Calculated properties

According to ωB97M-V//ωB97X-D3(BJ), gaseous ZrH(vinyl)2 (name: hydridodivinylzirconium) (remark: not checked against measurements) has an adiabatic ionization potential of 6.18 eV.

At the r²SCAN+rVV10 level, the etch step (*Ge)2(*GeH)Ge(OH) + HBr(g) → (*Ge)2(*GeH)GeBr + H2O(g) (HBr replacing OH) on Ge(100)-(2×1) fully covered by OH–Ge–Ge–H dimers, all oriented the same way within the row (at the Ge that loses its 1.80 Å bond, starting from O at 1.80 Å and Ge at 2.44, 2.45, 2.52 Å, 1.28 nm² surface cell) (remark: a proton is already shared or passed in the adsorbed state; the saddle covers only a later part of the step) shows a ΔZPE‡ (relative to the adsorbed state) of 0.01 eV.